Q: What does DFT-r2SCAN give for hexagonal WSi2 (P6222) (+2% biaxial strain in the (11-20) plane)?
A: The strain normal to the (11-20) plane is -0.960 %.

Task: estimate the DFT (LDA) result for omega-phase Ti (-0.8% biaxial strain in the (11-20) plane).
Answer: strain normal to the (11-20) plane 0.680 %

Q: What does DFT-PBEsol give for PbCdSSe (R3m) (+1.5% biaxial strain in the (11-20) plane)?
A: The strain normal to the (11-20) plane is -1.464 %.

Task: estimate the DFT-PBE result for AlTi (P-6m2) (-1.6% biaxial strain in the (11-20) plane).
Answer: strain normal to the (11-20) plane 2.494 %

Q: What does DFT-PBEsol give for ordered Ti2In0.5Al0.5N (P-6m2) (+1.2% biaxial strain in the (11-20) plane)?
A: The strain normal to the (11-20) plane is -0.626 %.

Task: estimate the DFT-PBEsol result for Ni4Co3Ge4 (P3m1) (+1% biaxial strain in the (11-20) plane).
Answer: strain normal to the (11-20) plane -0.961 %

Q: What does DFT-PBE give for Al2CuAg (R3m) (-1% biaxial strain in the (11-20) plane)?
A: The strain normal to the (11-20) plane is 0.965 %.

Task: estimate the DFT-PBE result for Ge5Si (P3m1) (+1.5% biaxial strain in the (11-20) plane).
Answer: strain normal to the (11-20) plane -0.579 %

Q: What does DFT-PBE give for trigonal Cs3Sb2Cl9 (P321) (-0.75% biaxial strain in the (11-20) plane)?
A: The strain normal to the (11-20) plane is 0.665 %.

Task: estimate the DFT-PBEsol result for CoRe6Mo (P-6m2) (+3% biaxial strain in the (11-20) plane).
Answer: strain normal to the (11-20) plane -2.438 %

Task: estimate the DFT-PBEsol result for CuCo (P-6m2) (-1.6% biaxial strain in the (11-20) plane).
Answer: strain normal to the (11-20) plane 1.577 %

Task: estimate the DFT-PBEsol result for ordered In0.25Ga0.75P (R3m) (+2.4% biaxial strain in the (11-20) plane).
Answer: strain normal to the (11-20) plane -1.263 %

Task: estimate the DFT-r2SCAN result for Ru3ThSi2 (P6/mmm) (+1% biaxial strain in the (11-20) plane).
Answer: strain normal to the (11-20) plane -0.763 %

Q: What does DFT-PBE give for Zr2NbO6 (P-3m1) (+1% biaxial strain in the (11-20) plane)?
A: The strain normal to the (11-20) plane is -1.054 %.

Q: What does DFT-r2SCAN give for GaInNAs (P3m1) (-1% biaxial strain in the (11-20) plane)?
A: The strain normal to the (11-20) plane is 0.761 %.

Task: estimate the DFT-r2SCAN result for CoCuSn2 (P-3m1) (-1.5% biaxial strain in the (11-20) plane).
Answer: strain normal to the (11-20) plane 1.633 %